First-principles data

## Cd6TeO6F6 (space group R-3, no. 148)
r2SCAN results
net moment: 0.00 μB per atom

## LaGd4Y3O8Te2F4 (space group P4mm, no. 99), gap: HSE06, wavelength: 193, period: 100, width: 30, height: 150
r2SCAN with the gap of HSE06, with independent particles results
film's refractive index n at 193 nm: 2.19
film's extinction coefficient k at 193 nm: 1.17

## MnMoO4 (space group Cm, no. 8)
HSE06 results
theoretical band gap: 2.58 eV

## Sr3Cu26O16 (space group R32, no. 155)
r2SCAN+U results
density: 5.59 g/cm³
energy above competing phases: 42 meV/atom